Crystal; Case; Functional; Mean Lu-O bond length [Å]; Mean Lu-N bond length [Å]; Shortest intermolecular O-H contact [Å]; Shortest intermolecular H-H contact [Å]; Shortest intermolecular C-H contact [Å]
solid Lu(C12H22NO2)3 (C12H22NO2 has SMILES CCC(C=C([O-])C(C)(C)C)=NCCOC); molecular crystal, space group P21/c, 4 formula units per primitive cell, hypothetical packing copied from the Er analogue; rev-vdW-DF2; 2.229; 2.441; 2.38; 2.15; 2.73